Calculated properties

HSE06 gives a regular silicon-silicon bond with extra hydrogen close to the interface between SiO2 and Si(001) (model 3) (distance from interface 1 into the Si: 1.6 Å) (remark: one site in one model; the passivant doesn't stay bonded at the defect; the defect moves or rebonds away from this site; this method missed its lab check) an isotropic Si-29 hyperfine coupling of the atom with the most spin (charge state 0) of -246.7 MHz. HSE06 gives interstitial H near the interface of Si4O5N2 on Si(001) (0.5 Å into the Si from interface 2, bonded to 1 N at charge +1, bonded to 1 Si at charge -1) (remark: one site in one model; this method missed its lab check) an isotropic Si-29 hyperfine coupling of the atom with the most spin (charge state 0) of -297.7 MHz. HSE06 predicts that a C vacancy near the interface of SiO2 on 4H-SiC(11-20) (5.3 Å into the 4H-SiC from interface 2, at a site bonded to 4 Si) (remark: one site in one model; this method missed its lab check) has an isotropic Si-29 hyperfine coupling of the atom with the most spin (charge state -1) of -319.5 MHz. HSE06 gives V_O near the interfaces of a HfO2/SiO2 bilayer on Si(001) (lower Si(001)/a-SiO2 interface (interface 4), 1.3 Å into the a-SiO2, site bonded to 2 Si) (remark: one site in one model; this method missed its lab check) an isotropic Si-29 hyperfine coupling of the atom with the most spin (charge state +1) of -398.7 MHz. HSE06 predicts that an O vacancy near the interface of SiO2 on Si-strained Si0.75Ge0.25(001) (0.2 Å into the Si0.75Ge0.25 from interface 2, site bonded to 2 Si) (remark: one site in one model; a charge may be bound only by the small cell; this method missed its lab check) has an isotropic Si-29 hyperfine coupling of the atom with the most spin (charge state +1) of -47.5 MHz.